Computed values

Formula	Case	Theory	Remark	Solute energy relative to that at its most favourable site in bulk Mo (negative values indicate a segregation tendency) [eV]
C interstitial at the asymmetric Σ27 (1 -4 1)/(-11 -4 5) grain boundary in bcc Mo (θ = 35.4°)	number 3 of 67 candidate sites, most stable first, ranked by a machine-learned force field, solute areal density 0.79 nm⁻²	RPBE	not checked against measurements	-2.15